BiPS4 (Ibca); r²SCAN+rVV10; hydrostatic pressure coefficient of the energy gap: -31.7 meV/GPa; theoretical dE_g/d ln V: 0.92 eV; theoretical dE_g^dir/d ln V: 1.12 eV; hydrostatic bulk modulus: 29.0 GPa
KLuCr₂O₈ (P-3m1); r2SCAN; Cr–O nearest-neighbor distance: 1.59 Å; Lu–O nearest-neighbor distance: 2.18 Å; K–O nearest-neighbor distance: 2.88 Å